Simulation summary

Formula & Symmetry & System & Functional & Remark & Result \\
\hline
Ta3WSTe7 & Cm & - & MS-PBEl & doubtful: the cell's symmetry or starting geometry may have kept it from a lower structure & near-Fermi-level density of states (DOS, window half-width ≈ 0.4 eV) 0.609 states/eV per atom \\
Mg$_{2}$ZnO$_{3}$(0 1 0) slab & Cmmm & film 12.7 angstroms in thickness & DFT-HSE06 & - & conduction band minimum below the vacuum level 2.06 eV \\
Li$_{5}$CrCl$_{8}$ & Cmmm & V$_\text{Cl}^{0}$ defect (next to 5 Li), 28-atom simulation cell & mBJ & - & theoretical max. energy gap near E$_{F}$ 2.336 eV; theoretical energy gap between occupied and unoccupied states 0.000 eV \\
Ba$_{5}$Al$_{6}$ & P$\bar{6}$m2 & K$_\text{Ba}$ defect (5-fold site), site fraction 1/15 & DFT-r2SCAN & - & lattice constant a 6.124 Å; cell parameter along the c axis 11.19 Å; average distance from the dopant site to its 5 nearest neighbors 3.830 Å; ΔV$_{atom}$/V$_{atom}$ 0.965 % \\